Computed values

the (112̄0) GaAlNAs surface in P3m1 (5.3 Å thick film) was studied in GGA-PBEsol, where its mean nearest-neighbour distance equals 2.003 Å, its z_max − z_min of the slab's atomic positions equals 4.538 Å and its separation of the closest pair of atoms equals 1.810 Å. A two-dimensional crystal of CuSnO₂ (copper tin oxide) in P4mm (N = 3 layers) was studied in rev-vdW-DF2, where its mean nearest-neighbour distance equals 2.023 Å, its vertical distance between the top and bottom atoms equals 10.47 Å and its avg. interlayer spacing equals 4.453 Å. the (112̄0) Cd₂Zn₃Se₂Te₃ surface in R3m (4.4 Å thick film) was studied in GGA-PBE, where its mean nearest-neighbour distance equals 2.548 Å, its z_max − z_min of the slab's atomic positions equals 3.129 Å and its separation of the closest pair of atoms equals 2.407 Å. Within GGA-PBEsol, the (010) surface of PtPdGe₂ (platinum palladium germanide) in Pmn2₁ (11.4 Å thick film) is found to have a mean nearest-neighbour distance of 2.488 Å, a z_max − z_min of the slab's atomic positions of 10.53 Å and a separation of the closest pair of atoms of 2.459 Å. the (010) Al₂InGa₂P₃As₂ surface in Cm (4.0 Å thick film) was studied in GGA-PBE, where its mean nearest-neighbour distance equals 2.360 Å, its z_max − z_min of the slab's atomic positions equals 2.866 Å and its separation of the closest pair of atoms equals 2.306 Å. the (010) costibite CoSbS surface in Pmn2₁ (9.7 Å thick film) was studied in GGA-PBE, where its mean nearest-neighbour distance equals 2.304 Å, its z_max − z_min of the slab's atomic positions equals 9.259 Å and its separation of the closest pair of atoms equals 2.146 Å. Within GGA-PBE, the (100) surface of ZrAgZnC₂ (zirconium silver zinc carbide) in I4̄m2 (8.1 Å thick film) is found to have a mean nearest-neighbour distance of 2.099 Å, a z_max − z_min of the slab's atomic positions of 6.098 Å and a separation of the closest pair of atoms of 2.036 Å. Within r²SCAN+D3(BJ), a two-dimensional crystal of W₂S₃Se in Pm (1 ML) is found to have a mean nearest-neighbour distance of 2.424 Å, a vertical distance between the top and bottom atoms of 3.488 Å, a length of lattice vector a of 3.205 Å and a lattice parameter b of 11.08 Å. Within GGA-PBE, the (010) surface of WGeSi in Cmcm (12.1 Å film) is found to have a mean nearest-neighbour distance of 2.606 Å, a z_max − z_min of the slab's atomic positions of 11.30 Å and a separation of the closest pair of atoms of 2.488 Å. Within GGA-PBEsol, the (001) rocksalt TiN surface (12.6 Å thick film) is found to have a mean nearest-neighbour distance of 2.057 Å, a z_max − z_min of the slab's atomic positions of 10.63 Å and a separation of the closest pair of atoms of 1.970 Å. Within PBE+D3(BJ), a two-dimensional crystal of TaAsCl in R3m (N = 2 layers) is found to have a mean nearest-neighbour distance of 2.588 Å, a vertical distance between the top and bottom atoms of 10.80 Å and an avg. interlayer spacing of 6.965 Å. The (112̄0) surface of MgCd₃Te₄ (magnesium cadmium telluride) in R3m (6.9 Å thick film) was studied in GGA-PBEsol, where its mean nearest-neighbour distance equals 2.759 Å, its z_max − z_min of the slab's atomic positions equals 4.978 Å and its separation of the closest pair of atoms equals 2.732 Å. the (112̄0) In₃Al₂AsSb₄ surface in R3m (6.7 Å thick film) was studied in GGA-PBEsol, where its mean nearest-neighbour distance equals 2.675 Å, its z_max − z_min of the slab's atomic positions equals 5.216 Å and its separation of the closest pair of atoms equals 2.477 Å. Within PBE+D3(BJ), a two-dimensional crystal of HgSiCSe in R3m (N = 4 layers) is found to have a mean nearest-neighbour distance of 2.071 Å, a vertical distance between the top and bottom atoms of 22.34 Å and an avg. interlayer spacing of 6.348 Å. Within rev-vdW-DF2, a two-dimensional crystal of CdCoCl₄ (cadmium cobalt chloride) in C2/m (1 ML) is found to have a mean nearest-neighbour distance of 2.479 Å, a vertical distance between the top and bottom atoms of 2.842 Å, a length of lattice vector a of 3.653 Å and a lattice parameter b of 6.460 Å. the (001) δ′-Ti₂N surface (8.8 Å thick film) was studied in GGA-PBEsol, where its mean nearest-neighbour distance equals 2.045 Å, its z_max − z_min of the slab's atomic positions equals 6.835 Å and its separation of the closest pair of atoms equals 2.018 Å. The (001) surface of Hf₂Ti₃N₅ (hafnium titanium nitride) in Immm (7.6 Å thick film) was studied in GGA-PBEsol, where its mean nearest-neighbour distance equals 2.098 Å, its z_max − z_min of the slab's atomic positions equals 5.896 Å and its separation of the closest pair of atoms equals 2.062 Å. Within GGA-PBE, the (100) surface of YNbO₄ (yttrium niobium oxide) in P2₁ (10.4 Å thick film) is found to have a mean nearest-neighbour distance of 1.996 Å, a z_max − z_min of the slab's atomic positions of 9.701 Å and a separation of the closest pair of atoms of 1.825 Å. The (110) surface of NaNO2 in Imm2 (5.9 Å film) was studied in r²SCAN, where its mean nearest-neighbour distance equals 1.539 Å, its z_max − z_min of the slab's atomic positions equals 3.942 Å and its separation of the closest pair of atoms equals 1.256 Å. A film, in (112̄0) orientation, of NiAs (nickel arsenide) (≈7 Å thick, Ni → Mn substitution at the outermost Ni sites) was studied in GGA-PBE, where its mean nearest-neighbour distance equals 2.417 Å, its vertical distance between the top and bottom atoms equals 5.681 Å and its minimum distance d_min from a substitution site to any atom in the rest of the slab equals 2.403 Å. The (11-20) surface of K2Sn2CTe in P3m1 (3.8 Å film) was studied in GGA-PBEsol, where its mean nearest-neighbour distance equals 2.720 Å, its z_max − z_min of the slab's atomic positions equals 3.364 Å and its separation of the closest pair of atoms equals 2.084 Å. Within PBE+D3(BJ), a two-dimensional crystal of SnMoS₄ (tin molybdenum sulfide) in Cm (1 ML) is found to have a mean nearest-neighbour distance of 2.451 Å, a vertical distance between the top and bottom atoms of 3.138 Å, a length of lattice vector a of 3.300 Å and a lattice parameter b of 6.233 Å. the (112̄0) Ga₂NAs surface in P3m1 (7.3 Å thick film) was studied in GGA-PBE, where its mean nearest-neighbour distance equals 2.054 Å, its z_max − z_min of the slab's atomic positions equals 6.710 Å and its separation of the closest pair of atoms equals 1.883 Å. Within GGA-PBE, the (001) FeB-type TiB surface (6.9 Å thick film) is found to have a mean nearest-neighbour distance of 2.013 Å, a z_max − z_min of the slab's atomic positions of 5.716 Å and a separation of the closest pair of atoms of 1.727 Å.